crystal; symmetry; case; method; remark; relative resistivity change in a transverse magnetic field (orbital effect, averaged over three axes, B times mean free path of 100 T nm) [%]; relative resistivity change in a transverse magnetic field (orbital effect, averaged over three axes, B times mean free path of 1000 T nm) [%]; longitudinal Lorentz-force magnetoresistance Δρ/ρ0 (three-axis mean, B × mean free path = 100 T nm) [%]; longitudinal Lorentz-force magnetoresistance Δρ/ρ0 (three-axis mean, B × mean free path = 1000 T nm) [%]
Sc3Ni4Si4; Immm; r2SCAN structure, axes a < b < c; HSE06 + Boltzmann transport with a constant mean free path; not checked against measurements; 2.6; 58; 1.4; 24
LaRhSi; P213; relaxed using the r2SCAN functional; r2SCAN + Boltzmann transport with a constant mean free path; not checked against measurements; 0.71; 41; 0.30; 12
Cr3Si-type Nb3Al; -; relaxed using the r2SCAN functional; r2SCAN + Boltzmann transport with a constant mean free path; "not checked against measurements; the lattice has imaginary phonons at 295 K in one or more functionals"; 4.5; 84; 1.8; 18
LiRuGa2; Fm-3m; relaxed using the r2SCAN functional; r2SCAN with spin–orbit coupling + Boltzmann transport with a constant mean free path; not checked against measurements; 0.34; 15; 0.17; 7.2
WAl12; Im-3; r2SCAN structure; r2SCAN + Boltzmann transport with a constant mean free path; not checked against measurements; 4.3; 100; 2.5; 42
W3NiB3; Cmcm; r²SCAN geometry, a < b < c setting; PBEsol + Boltzmann transport with a constant mean free path; not checked against measurements; 1.6; 38; 0.69; 15
La5Pb3P; P63/mcm; relaxed using the r2SCAN functional; HSE06 + Boltzmann transport with a constant mean free path; "not checked against measurements; its Fermi surface is small, so slight doping could change this greatly; this method found a gap on its coarse mesh, which may be false"; 9.5; 310; 2.6; 18
D024 HfPd3; -; relaxed using the r2SCAN functional; r2SCAN with spin–orbit coupling + Boltzmann transport with a constant mean free path; not checked against measurements; 0.81; 38; 0.12; 2.9
BaRh3Pb6; Cmcm; at the r2SCAN equilibrium geometry, lattice constants ordered c < a < b; r2SCAN + Boltzmann transport with a constant mean free path; not checked against measurements; 4.6; 110; 2.1; 24
ScFeB4; Pbam; at the r2SCAN equilibrium geometry, lattice constants ordered c < a < b; LAK + Boltzmann transport with a constant mean free path; not checked against measurements; 1.1; 34; 0.33; 7.2
LaRh2Si2; I4/mmm; relaxed using the r2SCAN functional; HSE06 + Boltzmann transport with a constant mean free path; not checked against measurements; 0.63; 17; 0.21; 11
Ca3Au; Pnma; at the r2SCAN equilibrium geometry, lattice constants ordered c < a < b; HSE06 + Boltzmann transport with a constant mean free path; not checked against measurements; 6.0; 120; 3.4; 40
Y2Rh3Ge; R-3m; relaxed using the r2SCAN functional; PBEsol + Boltzmann transport with a constant mean free path; not checked against measurements; 0.74; 25; 0.45; 18
BaMgSi; P4/nmm; relaxed using the r2SCAN functional; r2SCAN + Boltzmann transport with a constant mean free path; "not checked against measurements; its Fermi surface is small, so slight doping could change this greatly"; 3.0; 90; 0.93; 7.9
C14 Laves phase Li2Ca; P63/mmc; r2SCAN structure; PBEsol + Boltzmann transport with a constant mean free path; not checked against measurements; 7.4; 110; 3.7; 40
rock-salt SnP; Fm-3m; relaxed using the r2SCAN functional; LAK + Boltzmann transport with a constant mean free path; not checked against measurements; 0.15; 6.8; 0.038; 2.5